DFT results

formula & space group & case & theory & ΔEf [eV] \\
\hline
SrPd4In & #216 & neutral Pd-on-In antisite defect, 24-atom cell, from the pure elements & PBEsol & 1.42 \\